DFT results

RuAl2 (No. 123); revPBE; bulk modulus: 128 GPa
yttrium oxyiodide (No. 129); HSE; calculated band gap: 4.36 eV
HfZrTiSe6, sheet, +0.75% biaxial strain in its plane; LAK; electron affinity: 5.17 eV
Fe2PBr (No. 166), pressure: 9 GPa; GGA-PBEsol; volume: 13.5 Å³ per atom
rhombohedral Ba2BiSbO6, (10-10) biaxial strain, ε = +1.6%; HSE06@PBE; calculated band gap: 2.91 eV
CaLaTi2O6 (No. 225); MACE-MPA-0 (machine-learned potential); lowest optical phonon at the zone centre (negative if imaginary): -189.9 cm⁻¹
ordered Hf0.25Ti0.75O2 (No. 12), (100) biaxial strain, ε = +3%; GGA-PBEsol; volume: 11.1 Å³ per atom
SrZrN2 (No. 166), -2.4% (0001) biaxial strain, out-of-plane dimension fixed; DFT-LDA; energy relative to the unstrained cell: 23.78 meV/atom; mean in-plane stress, positive in tension: -11.47 GPa